Formula & Space group & Method & Remark & Electron effective mass [m_0] \\
\hline
MgAs2 & I4122 & r2SCAN+rVV10 & - & 0.15 \\
CaCu2SiTe4 & I-42m, no. 121 & hybrid DFT (HSE06) & - & 0.54 \\
Al5N3O3 & Pmm2, no. 25 & DFT (r2SCAN) & doubtful & 0.53 \\
Ag2Al2STeSe2 & C2, no. 5 & DFT-PBEsol & - & 0.13 \\
SrLa2ZrO6 & R-3, no. 148 & DFT-PBEsol & - & 0.55 \\
Na2ScSbTe4 & P2/m, no. 10 & DFT (r2SCAN) & - & 0.21 \\
CsK2Br3 & P-3m1, no. 164 & WC & - & 0.37 \\
Ba2ScO3Cl & P4/nmm & AM05 & - & 0.61 \\